r²SCAN predicts that an O atom (bonded to 2 In and 1 Ga; to 2 In, 1 Ga and 1 Zn without the defect; 3.67 Å from the defect) at interstitial H (charge +1; as a hydroxyl; nearest metals In at 2.4 Å, In at 2.6 Å, Ga at 3.0 Å, In at 3.1 Å and In at 3.3 Å) in In-Ga-Zn oxide (amorphous, 3:2:1 metal atomic ratio) (remark: not checked against measurements; a learned potential made the glass; without the cell's charged background, about 0.2 eV higher per unit of positive charge; with the core hole its sign may differ) has an initial-state ΔBE(O 1s) vs. the O mean in the defect-free film of -0.01 eV and a defect-induced initial-state shift in the O 1s binding energy of the same atom of 0.18 eV.
r²SCAN gives an O atom (bonded to 4 Zn; 3.48 Å from the defect) at interstitial H (charge +1; as a hydroxyl; nearest metals Zn at 2.4 Å, Zn at 2.5 Å, Zn at 2.6 Å, Ga at 2.9 Å and Zn at 3.2 Å) in amorphous In-Ga-Zn oxide (In:Ga:Zn = 2:1:3) (remark: not checked against measurements; a learned potential made the glass; includes a lasting rearrangement of the glass; without the cell's charged background, about 0.2 eV higher per unit of positive charge; with the core hole its sign may differ) an initial-state ΔBE(O 1s) vs. the O mean in the defect-free film of 0.02 eV and a defect-induced initial-state shift in the O 1s binding energy of the same atom of -0.03 eV.
r²SCAN gives an O atom (bonded to 1 Ga and 2 Zn; 3.56 Å from the defect) (the higher in shift of 2 such) at an O vacancy holding one H (charge +1; as H on metal; the missing O was bonded to 2 Ga and 1 Zn; nearest metals Ga at 1.8 Å, Zn at 2.0 Å, Ga at 2.8 Å, Ga at 3.5 Å and Ga at 3.6 Å) in amorphous Ga-Zn-O with Ga:Zn = 1:1 (remark: not checked against measurements; a learned potential made the glass; without the cell's charged background, about 0.2 eV higher per unit of positive charge; with the core hole its sign may differ) an initial-state ΔBE(O 1s) vs. the O mean in the defect-free film of 0.14 eV and a defect-induced initial-state shift in the O 1s binding energy of the same atom of 0.20 eV.
r²SCAN gives an O atom (bonded to 1 Ga and 2 Zn; 3.48 Å from the defect) at an O vacancy with one H 3.5 Å away (charge -1; as H on metal; the missing O was bonded to 1 In, 1 Ga and 1 Zn; the metals nearest to the vacant site are Zn at 1.7 Å, In at 1.9 Å, In at 2.4 Å, Zn at 3.3 Å and In at 3.4 Å) in In-Ga-Zn oxide (amorphous, 2:1:2 metal atomic ratio) (remark: not checked against measurements; a learned potential made the glass; it may ionize in a larger cell; metals trap two of the electrons, and in HSE06 such forms are almost never as stable as charge +1; without the cell's charged background, about 0.2 eV higher per unit of positive charge; with the core hole its sign may differ) an initial-state ΔBE(O 1s) vs. the O mean in the defect-free film of -0.17 eV and a defect-induced initial-state shift in the O 1s binding energy of the same atom of -0.07 eV.
r²SCAN gives an O atom (bonded to 3 Ga; 3.77 Å from the defect) at interstitial H (charge -1; as a hydroxyl; nearest metals Ga at 2.4 Å, Ga at 2.4 Å, Ga at 2.5 Å, Ga at 3.0 Å and Ga at 3.2 Å) in am-Ga₂O₃ (remark: not checked against measurements; a learned potential made the glass; metals trap two of the electrons; without the cell's charged background, about 0.2 eV higher per unit of positive charge; with the core hole its sign may differ) an initial-state ΔBE(O 1s) vs. the O mean in the defect-free film of 0.49 eV and a defect-induced initial-state shift in the O 1s binding energy of the same atom of -0.16 eV.
r²SCAN gives an O atom (bonded to 1 In, 1 Ga and 2 Zn; 3.64 Å from the defect) at an O vacancy holding two H (charge +2; as one H on metal and a hydroxyl; the missing O was bonded to 2 Ga and 2 Zn; nearest metals Zn at 1.5 Å, Ga at 1.9 Å, Zn at 2.2 Å, Ga at 2.3 Å and Ga at 3.3 Å) in In-Ga-Zn oxide (amorphous, 1:3:2 metal atomic ratio) (remark: not checked against measurements; a learned potential made the glass; without the cell's charged background, about 0.2 eV higher per unit of positive charge; with the core hole its sign may differ) an initial-state ΔBE(O 1s) vs. the O mean in the defect-free film of -0.09 eV and a defect-induced initial-state shift in the O 1s binding energy of the same atom of 0.25 eV.
r²SCAN gives an O atom (neighbours Zn at 1.98 Å (which has 4 O), In at 2.03 Å (6 O), In at 2.06 Å (5 O)) in In-Ga-Zn oxide (amorphous, 5:1:6 metal atomic ratio) (defect-free, quenched sample 5) (remark: not checked against measurements; a learned potential made the glass) an initial-state ΔBE(O 1s) vs. the O mean in the defect-free film of -0.60 eV.
r²SCAN gives an O vacancy holding one H (charge +1) in amorphous In-Ga-Zn oxide (In:Ga:Zn = 10:1:1) (remark: not checked against measurements; a learned potential made the glass; without the cell's charged background, about 0.2 eV higher per unit of positive charge; with the core hole its sign may differ; some sites aren't minima in HSE06) an initial-state O 1s ⟨E_B(with defect) − E_B(without defect)⟩ over the same O atoms within 4 Å of the defect (average of 21 sites) of 0.11 eV, a ΔBE(O 1s) (initial state, with defect minus without for the same atoms, mean over O at r ≤ 4 Å from the defect, min over 21 sites) of -0.05 eV and a maximum over 21 defect sites of the mean initial-state O 1s core-level binding-energy shift of O atoms within 4 Å of the defect, relative to the same atoms without the defect of 0.19 eV.
r²SCAN gives an O atom (neighbours Ga at 1.84 Å (which has 4 O), Zn at 1.92 Å (4 O), Zn at 2.15 Å (4 O), Zn at 2.32 Å (4 O); 2.53 Å from the defect) at an O vacancy holding one H (charge +1; as H on metal; the missing O was bonded to 4 Zn; nearest metals Zn at 1.7 Å, Zn at 2.0 Å, Zn at 2.2 Å, Zn at 2.7 Å and Zn at 3.2 Å) in amorphous Ga-Zn-O with Ga:Zn = 1:2 (remark: not checked against measurements; a learned potential made the glass; without the cell's charged background, about 0.2 eV higher per unit of positive charge; with the core hole its sign may differ) an initial-state ΔBE(O 1s) vs. the O mean in the defect-free film of 0.02 eV and a defect-induced initial-state shift in the O 1s binding energy of the same atom of 0.32 eV.
r²SCAN predicts that an O atom (bonded to 1 In and 3 Zn; 3.81 Å from the defect) at interstitial H (charge -1; as H on metal; nearest metals Zn at 1.6 Å, Zn at 1.6 Å, Zn at 2.6 Å, Zn at 2.7 Å and Zn at 2.9 Å) in amorphous In-Zn-O with In:Zn = 1:5 (remark: not checked against measurements; a learned potential made the glass; the structure isn't a minimum in HSE06; usually not the lowest form at this charge; includes a lasting rearrangement of the glass; without the cell's charged background, about 0.2 eV higher per unit of positive charge; with the core hole its sign may differ) has an initial-state ΔBE(O 1s) vs. the O mean in the defect-free film of -0.34 eV and a defect-induced initial-state shift in the O 1s binding energy of the same atom of -0.02 eV.
r²SCAN gives an O atom (bonded to 1 In and 2 Ga; 3.22 Å from the defect) at interstitial H (charge -1; as a hydroxyl; nearest metals Ga at 2.3 Å, Ga at 2.4 Å, In at 2.5 Å, Ga at 2.6 Å and In at 2.9 Å) in In-Ga-Zn oxide (amorphous, 1:2:1 metal atomic ratio) (remark: not checked against measurements; a learned potential made the glass; metals trap two of the electrons, and in HSE06 such forms are almost never as stable as charge +1; includes a lasting rearrangement of the glass; without the cell's charged background, about 0.2 eV higher per unit of positive charge; with the core hole its sign may differ) an initial-state ΔBE(O 1s) vs. the O mean in the defect-free film of 0.39 eV and a defect-induced initial-state shift in the O 1s binding energy of the same atom of -0.18 eV.
r²SCAN predicts that an O atom (bonded to 2 Ga and 1 Zn; 3.33 Å from the defect) at interstitial H (charge -1; as H on metal; nearest metals Ga at 1.6 Å, Ga at 2.5 Å, Zn at 2.6 Å, Ga at 2.9 Å and Ga at 3.1 Å) in amorphous Ga-Zn oxide (Ga:Zn = 2:1) (remark: not checked against measurements; a learned potential made the glass; usually not the lowest form at this charge; without the cell's charged background, about 0.2 eV higher per unit of positive charge; with the core hole its sign may differ) has an initial-state ΔBE(O 1s) vs. the O mean in the defect-free film of 0.04 eV and a defect-induced initial-state shift in the O 1s binding energy of the same atom of -0.07 eV.
r²SCAN predicts that an O atom (bonded to 4 Zn; 3.08 Å from the defect) at an O vacancy holding one H (charge -1; as H on metal; the missing O was bonded to 1 Ga and 3 Zn; nearest metals Zn at 1.6 Å, Zn at 2.2 Å, Zn at 2.2 Å, Ga at 2.3 Å and Zn at 3.3 Å) in amorphous Ga-Zn-O with Ga:Zn = 1:5 (remark: not checked against measurements; a learned potential made the glass; it may ionize in a larger cell; metals trap two of the electrons, and in HSE06 such forms are almost never as stable as charge +1; without the cell's charged background, about 0.2 eV higher per unit of positive charge; with the core hole its sign may differ) has an initial-state ΔBE(O 1s) vs. the O mean in the defect-free film of 0.47 eV and a defect-induced initial-state shift in the O 1s binding energy of the same atom of 0.15 eV.
r²SCAN gives an O atom (bonded to 1 In, 1 Ga and 1 Zn; to 1 In, 1 Ga and 2 Zn without the defect; 2.39 Å from the defect) at an O vacancy holding one H (charge +1; as H on metal; the missing O was bonded to 2 In and 2 Zn; nearest metals Zn at 1.9 Å, Zn at 2.0 Å, In at 2.2 Å, In at 2.4 Å and Ga at 3.3 Å) in In-Ga-Zn oxide (amorphous, 5:1:3 metal atomic ratio) (remark: not checked against measurements; a learned potential made the glass; without the cell's charged background, about 0.2 eV higher per unit of positive charge; with the core hole its sign may differ) an initial-state ΔBE(O 1s) vs. the O mean in the defect-free film of 0.18 eV and a defect-induced initial-state shift in the O 1s binding energy of the same atom of -0.44 eV.
r²SCAN gives an O atom (bonded to 3 In and 1 Zn; 3.00 Å from the defect) at interstitial H (charge -1; as H on metal; nearest metals In at 1.8 Å, In at 1.9 Å, Zn at 2.2 Å, Zn at 3.5 Å and In at 3.5 Å) in amorphous In-Zn-O with In:Zn = 5:1 (remark: not checked against measurements; a learned potential made the glass; usually not the lowest form at this charge; without the cell's charged background, about 0.2 eV higher per unit of positive charge; with the core hole its sign may differ) an initial-state ΔBE(O 1s) vs. the O mean in the defect-free film of -0.08 eV and a defect-induced initial-state shift in the O 1s binding energy of the same atom of -0.09 eV.
r²SCAN predicts that an O atom (bonded to 2 In and 2 Zn; 3.85 Å from the defect) at an O vacancy holding one H (charge +1; as H on metal; the missing O was bonded to 1 In and 3 Zn; nearest metals In at 1.8 Å, Zn at 2.1 Å, Zn at 2.3 Å, Zn at 3.1 Å and Zn at 3.3 Å) in amorphous In-Zn-O with In:Zn = 1:1 (remark: not checked against measurements; a learned potential made the glass; includes a lasting rearrangement of the glass; without the cell's charged background, about 0.2 eV higher per unit of positive charge; with the core hole its sign may differ) has an initial-state ΔBE(O 1s) vs. the O mean in the defect-free film of -0.21 eV and a defect-induced initial-state shift in the O 1s binding energy of the same atom of 0.01 eV.
r²SCAN gives an O atom (bonded to 1 In and 3 Zn; 2.91 Å from the defect) at interstitial H (charge -1; as H on metal; nearest metals Zn at 1.8 Å, In at 1.9 Å, In at 2.3 Å, Zn at 2.8 Å and Zn at 3.2 Å) in amorphous In-Zn-O with In:Zn = 1:2 (remark: not checked against measurements; a learned potential made the glass; usually not the lowest form at this charge; includes a lasting rearrangement of the glass; without the cell's charged background, about 0.2 eV higher per unit of positive charge; with the core hole its sign may differ) an initial-state ΔBE(O 1s) vs. the O mean in the defect-free film of 0.35 eV and a defect-induced initial-state shift in the O 1s binding energy of the same atom of 0.09 eV.
r²SCAN gives an O atom (bonded to 2 In and 1 Zn; to 3 In and 1 Zn without the defect; 1.89 Å from the defect) at an O vacancy (charge +2; the missing O was bonded to 2 In and 1 Zn; nearest metals In at 2.1 Å, Zn at 2.4 Å, In at 3.0 Å, Zn at 3.0 Å and In at 3.2 Å) in amorphous In-Zn-O with In:Zn = 2:1 (remark: not checked against measurements; a learned potential made the glass; includes a lasting rearrangement of the glass; without the cell's charged background, about 0.2 eV higher per unit of positive charge; with the core hole its sign may differ) an initial-state ΔBE(O 1s) vs. the O mean in the defect-free film of -0.01 eV and a defect-induced initial-state shift in the O 1s binding energy of the same atom of -0.16 eV.
r²SCAN predicts that an O atom (bonded to 3 In and 1 Ga; 3.33 Å from the defect) at an O vacancy holding two H (charge 0; as two H on metals; the missing O was bonded to 1 In and 2 Ga; nearest metals Ga at 2.0 Å, Ga at 2.1 Å, In at 2.4 Å, In at 2.9 Å and Ga at 3.6 Å) in amorphous In-Ga-O with In:Ga = 2:1 (remark: not checked against measurements; a learned potential made the glass; with the core hole its sign may differ) has an initial-state ΔBE(O 1s) vs. the O mean in the defect-free film of 0.11 eV and a defect-induced initial-state shift in the O 1s binding energy of the same atom of 0.13 eV.
r²SCAN gives an O atom (bonded to 2 In and 1 Zn; 3.44 Å from the defect) at an O vacancy with one H 3.4 Å away (charge -1; as H on metal; the missing O was bonded to 3 In and 1 Zn; the metals nearest to the vacant site are Ga at 1.6 Å, In at 1.7 Å, In at 2.4 Å, Zn at 3.0 Å and In at 3.6 Å) in amorphous In-Ga-Zn oxide (In:Ga:Zn = 2:1:1) (remark: not checked against measurements; a learned potential made the glass; metals trap two of the electrons, and in HSE06 such forms are almost never as stable as charge +1; without the cell's charged background, about 0.2 eV higher per unit of positive charge; with the core hole its sign may differ) an initial-state ΔBE(O 1s) vs. the O mean in the defect-free film of -0.12 eV and a defect-induced initial-state shift in the O 1s binding energy of the same atom of -0.08 eV.
r²SCAN gives an O atom (bonded to 2 Ga and 1 Zn; 3.07 Å from the defect) (the higher in shift of 2 such) at an O vacancy holding one H (charge +1; as H on metal; the missing O was bonded to 2 Ga and 1 Zn; nearest metals Ga at 1.7 Å, Zn at 2.1 Å, Ga at 2.4 Å, Zn at 3.5 Å and Zn at 3.6 Å) in In-Ga-Zn oxide (amorphous, 1:1:2 metal atomic ratio) (remark: not checked against measurements; a learned potential made the glass; without the cell's charged background, about 0.2 eV higher per unit of positive charge; with the core hole its sign may differ) an initial-state ΔBE(O 1s) vs. the O mean in the defect-free film of 0.72 eV and a defect-induced initial-state shift in the O 1s binding energy of the same atom of 0.16 eV.
r²SCAN gives an O atom (bonded to 1 In and 3 Zn; 3.28 Å from the defect) (the higher in shift of 2 such) at an O vacancy with one H 3.7 Å away (charge -1; as H on metal; the missing O was bonded to 4 Zn; the metals nearest to the vacant site are Zn at 1.3 Å, Zn at 1.7 Å, Zn at 1.7 Å, Zn at 2.8 Å and In at 3.3 Å) in amorphous In-Zn-O with In:Zn = 1:3 (remark: not checked against measurements; a learned potential made the glass; it may ionize in a larger cell; metals trap two of the electrons, and in HSE06 such forms are almost never as stable as charge +1; includes a lasting rearrangement of the glass; without the cell's charged background, about 0.2 eV higher per unit of positive charge; with the core hole its sign may differ) an initial-state ΔBE(O 1s) vs. the O mean in the defect-free film of -0.37 eV and a defect-induced initial-state shift in the O 1s binding energy of the same atom of -0.22 eV.
r²SCAN gives an O atom (bonded to 1 In and 2 Ga; 2.56 Å from the defect) at an O vacancy (charge +2; the missing O was bonded to 3 Ga; nearest metals Ga at 2.1 Å, Ga at 2.3 Å, Ga at 2.7 Å, Ga at 2.7 Å and Ga at 3.8 Å) in amorphous In-Ga-O with In:Ga = 1:5 (remark: not checked against measurements; a learned potential made the glass; without the cell's charged background, about 0.2 eV higher per unit of positive charge; with the core hole its sign may differ) an initial-state ΔBE(O 1s) vs. the O mean in the defect-free film of -0.01 eV and a defect-induced initial-state shift in the O 1s binding energy of the same atom of 0.45 eV.
r²SCAN gives an O atom (bonded to 1 In, 2 Ga and 1 Zn; 2.49 Å from the defect) at an O vacancy with one H 4.1 Å away (charge -1; as H on metal; the missing O was bonded to 2 Ga and 1 Zn; the metals nearest to the vacant site are In at 2.0 Å, In at 2.1 Å, In at 2.4 Å, Ga at 2.8 Å and Ga at 3.5 Å) in am-InGaZnO₄ (remark: not checked against measurements; a learned potential made the glass; it may ionize in a larger cell; metals trap two of the electrons, and in HSE06 such forms are almost never as stable as charge +1; without the cell's charged background, about 0.2 eV higher per unit of positive charge; with the core hole its sign may differ) an initial-state ΔBE(O 1s) vs. the O mean in the defect-free film of -0.25 eV and a defect-induced initial-state shift in the O 1s binding energy of the same atom of -0.58 eV.
r²SCAN predicts that an O atom (bonded to 2 Ga and 2 Zn; 2.61 Å from the defect) at an O vacancy holding one H (charge -1; as H on metal; the missing O was bonded to 2 Ga and 2 Zn; nearest metals Zn at 1.6 Å, Ga at 1.8 Å, Ga at 2.1 Å, Zn at 2.2 Å and Ga at 3.2 Å) in amorphous Ga-Zn-O with Ga:Zn = 5:1 (remark: not checked against measurements; a learned potential made the glass; metals trap two of the electrons; without the cell's charged background, about 0.2 eV higher per unit of positive charge; with the core hole its sign may differ) has an initial-state ΔBE(O 1s) vs. the O mean in the defect-free film of -0.76 eV and a defect-induced initial-state shift in the O 1s binding energy of the same atom of -0.22 eV.
r²SCAN predicts that an O atom (bonded to 1 In, 2 Ga and 1 Zn; to 1 In, 1 Ga and 1 Zn without the defect; 2.57 Å from the defect) at interstitial H (charge -1; as H on metal; nearest metals Ga at 1.8 Å, In at 1.9 Å, Ga at 2.2 Å, Ga at 3.2 Å and Ga at 3.3 Å) in In-Ga-Zn oxide (amorphous, 1:4:1 metal atomic ratio) (remark: not checked against measurements; a learned potential made the glass; usually not the lowest form at this charge; includes a lasting rearrangement of the glass; without the cell's charged background, about 0.2 eV higher per unit of positive charge; with the core hole its sign may differ) has an initial-state ΔBE(O 1s) vs. the O mean in the defect-free film of 0.20 eV and a defect-induced initial-state shift in the O 1s binding energy of the same atom of 0.40 eV.
r²SCAN predicts that an O atom (bonded to 4 In; 3.07 Å from the defect) at an O vacancy (charge 0; the missing O was bonded to 4 In; nearest metals In at 2.0 Å, In at 2.2 Å, In at 2.5 Å, In at 2.5 Å and In at 3.4 Å) in amorphous In2O3 (remark: not checked against measurements; a learned potential made the glass; it may ionize in a larger cell; with the core hole its sign may differ) has an initial-state ΔBE(O 1s) vs. the O mean in the defect-free film of 0.07 eV and a defect-induced initial-state shift in the O 1s binding energy of the same atom of -0.08 eV.
r²SCAN gives an O atom (bonded to 1 Ga and 2 Zn; to 1 Ga and 3 Zn without the defect; 2.73 Å from the defect) at an O vacancy (charge 0; the missing O was bonded to 1 Ga and 3 Zn; nearest metals Ga at 1.6 Å, Zn at 1.7 Å, Zn at 1.8 Å, Zn at 2.7 Å and Zn at 3.0 Å) in In-Ga-Zn oxide (amorphous, 1:3:6 metal atomic ratio) (remark: not checked against measurements; a learned potential made the glass; with the core hole its sign may differ) an initial-state ΔBE(O 1s) vs. the O mean in the defect-free film of -0.13 eV and a defect-induced initial-state shift in the O 1s binding energy of the same atom of -0.19 eV.
r²SCAN predicts that an O atom (bonded to 2 In and 1 Ga; 3.58 Å from the defect) at an O vacancy with one H 3.6 Å away (charge -1; as H on metal; the missing O was bonded to 3 In; the metals nearest to the vacant site are Ga at 1.7 Å, In at 1.7 Å, In at 2.3 Å, In at 3.1 Å and In at 3.1 Å) in In-Ga-Zn oxide (amorphous, 3:1:1 metal atomic ratio) (remark: not checked against measurements; a learned potential made the glass; it may ionize in a larger cell; metals trap two of the electrons, and in HSE06 such forms are almost never as stable as charge +1; without the cell's charged background, about 0.2 eV higher per unit of positive charge; with the core hole its sign may differ) has an initial-state ΔBE(O 1s) vs. the O mean in the defect-free film of -0.38 eV and a defect-induced initial-state shift in the O 1s binding energy of the same atom of -0.11 eV.
r²SCAN gives an O atom (neighbours Ga at 1.82 Å (which has 4 O), Ga at 1.86 Å (4 O), Ga at 2.03 Å (4 O); 2.49 Å from the defect) at an O vacancy holding two H (charge 0; as two H on metals; the missing O was bonded to 1 In, 2 Ga and 1 Zn; nearest metals Ga at 2.0 Å, Ga at 2.2 Å, In at 2.3 Å, Zn at 2.8 Å and Ga at 3.4 Å) in amorphous In-Ga-Zn oxide (In:Ga:Zn = 2:3:1) (remark: not checked against measurements; a learned potential made the glass; with the core hole its sign may differ) an initial-state ΔBE(O 1s) vs. the O mean in the defect-free film of 0.14 eV and a defect-induced initial-state shift in the O 1s binding energy of the same atom of -0.68 eV.